Simulation summary

Compound, Space group, Case, Method, Remark, Defect formation energy [eV]
InGa2Al3As6, P1, "neutral In-on-Al antisite (site 3 of 3), 24-atom cell, from the pure elements", DFT-PBEsol, -, 0.61
rhombohedral Ga3PO7, R3m, "neutral point defect Vac_{Ga}, 33-atom supercell, referenced to the pure elements", DFT-PBE, doubtful: it includes the strain energy of another functional's geometry, 9.72
monoclinic Hf3TiS8, P2/m, "neutral point defect Vac_{S} (site 2 of 3), 24-atom supercell, referenced to the pure elements", r2SCAN+D3(BJ), -, 3.19
trigonal CdZnO2, P3m1, "neutral point defect Vac_{Cd}, 36-atom supercell, referenced to the pure elements", DFT-PBE, -, 4.53
trigonal TiMoSSe3, P3m1, "neutral point defect Se_{Mo}, 24-atom supercell, referenced to the pure elements", DFT (LDA), doubtful: it includes the strain energy of another functional's geometry, 5.05
GeSi7, R3, "neutral Ge interstitial, 32-atom cell, Si-rich", DFT-PBEsol, -, 1.62
monoclinic TiTaSi4, P2_1/m, "neutral point defect Vac_{Si} (site 4 of 4), 24-atom supercell, referenced to the pure elements", PET-OMat-S (machine-learned potential), -, 0.89
monoclinic In3Al2P3As2, Cm, "neutral point defect Vac_{As} (next to 4 Al), 30-atom supercell, referenced to the pure elements", SevenNet-0+D3(BJ) (machine-learned potential), -, 3.63
InAl2N3, Cmc21, "neutral In-on-Al antisite (site 1 of 2), 24-atom cell, from the pure elements", PET-OMat-S+D3(BJ) (machine-learned potential), -, 3.36
rhombohedral BiSbSe2Te, R3m, "neutral point defect Te_{Bi}, 35-atom supercell, referenced to the pure elements", SevenNet-l3i5+D3(BJ) (machine-learned potential), -, 0.90
rhombohedral Mg3Zn2O5, R-3m, "neutral point defect Vac_{Zn}, 40-atom supercell, referenced to the pure elements", MACE-MPA-0 (machine-learned potential), -, 3.07
trigonal W3MoSSe7, P3m1, "neutral point defect Se_{W} (site 1 of 3), 36-atom supercell, referenced to the pure elements", rev-vdW-DF2, -, 4.86